antiperovskite Sc₃SnC; DFT (r2SCAN); a-axis lattice constant: 4.523 Å; vs experiment: a = 4.516 Å (cubic antiperovskite)
clean p(2×2)-reconstructed Si₀.₅Ge₀.₅(100) surface with asymmetric dimers, C atom (in C2H6Al; bonded to 3 H and Al, and to Si of the surface) of reacted AlMe3 (split into C2H6Al (on Ge and Si) and CH3 (on Si)), coverage 0.82 per nm²; PBEsol ΔSCF on r²SCAN+rVV10 geometries (remark: not checked against measurements; one random arrangement of the alloy; other products may be lower); C 1s BE shift from the vapor-phase AlMe3 value for C with bonds to 3 H and Al: 0.36 eV
cyclo[C(CHCH)CHCHCHCH](ads) + O(ads) → cyclo[C(CHC)CHCHCHCH](ads) + OH(ads) on Ni(111); rev-vdW-DF2 (remark: not checked against measurements); ΔE of reaction with adsorbates at infinite separation: 0.19 eV
transition state for SiCl(CH₃)₃ + Si(NH₂)₄ → Si(CH₃)₃(NH₂) + SiCl(NH₂)₃ in the gas phase, singlet path, step 1 of 2; second reactant: a molecular model of an amino group; surface modeled: silicon nitride; ωB97X-D3(BJ); Si–Cl separation for the bond that undergoes scission in the reaction: 2.32 Å; Si-Cl MBO (bond broken on reaction): 0.73; Si–N separation for the bond that undergoes scission in the reaction: 1.81 Å; Si-N MBO (bond broken on reaction): 0.90; Si–N separation for the bond created by the reaction: 2.07 Å; Si-N Mayer bond order (bond formed by the reaction): 0.60